First-principles data

When the (11-20) surface of gadolinium magnesium zirconium oxide Gd2MgZrO6 in R3 is calculated with band alignment (HSE06, as a correction to r2SCAN) (remark: about 0.4 eV more on a face of like energy), the ΔE_c relative to GaAs (HSE06) is 2.81 eV.
We ran band alignment (HSE06, as a correction to r2SCAN) on the (010) surface of lutetium hafnium tantalum oxide LuHfTaO6 in Pc and found that its ΔE_c relative to GaAs (HSE06) is 0.26 eV, its E_v(GaAs) − E_v at the HSE06 level is 3.41 eV and its limiting energy barrier from GaAs at the lowest-energy facet with the HSE06 hybrid functional is 0.26 eV.
We ran band alignment (HSE06, as a correction to r2SCAN) on the (110) surface of Sc2HfO5 in Cmcm (against: GaAs) and found that its ΔE_c relative to GaAs (HSE06) is 3.21 eV, its E_v(GaAs) − E_v at the HSE06 level is 2.03 eV and its limiting energy barrier from GaAs at the lowest-energy facet with the HSE06 hybrid functional is 2.03 eV.
We ran band alignment (HSE06, as a correction to r2SCAN) on the (111) surface of lutetium magnesium hafnium oxide Lu2MgHfO6 in P21/c (against: GaAs) and found that its ΔE_c relative to GaAs (HSE06) is 2.71 eV, its E_v(GaAs) − E_v at the HSE06 level is 2.68 eV and its limiting energy barrier from GaAs at the lowest-energy facet with the HSE06 hybrid functional is 2.68 eV.